{"formula": "H interstitial in low-density amorphous InGaZnO4 (5.53 g/cm³)", "case": "168-atom model no. 5", "xc": "HISS + transition-state theory with r2SCAN prefactors", "remark": "a learned potential made the glass; the activation energy is too high, to judge by measurements", "log D (base 10, D in cm²/s) at 100 °C with EF pinned at the CBM and trapping in the -1 charge state": -22.9, "log D (base 10, D in cm²/s) at 200 °C with EF pinned at the CBM and trapping in the -1 charge state": -18.3, "log D (base 10, D in cm²/s) at 300 °C with EF pinned at the CBM and trapping in the -1 charge state": -15.4}